First-principles data

Ge2Nb2O7 (space group P2_1) / HSE / calculated least direct gap 2.72 eV / calculated band gap with spin-orbit coupling 2.70 eV
YAuIn2 intermetallic (space group I4/mmm) / r²SCAN / mean Bader basin volume (Y) 16.0 Å³ / mean Bader basin volume (Au) 25.0 Å³ / mean Bader basin volume (In) 25.5 Å³
ScMg4Cu5 intermetallic (space group P4/mmm) / r²SCAN / permittivity at 633 nm (ε1) -14 / permittivity at 633 nm (ε2) 13
lead copper nickel fluoride PbCuNiF6 (space group P-31c) / r2SCAN+U / formation energy -2.2 eV per atom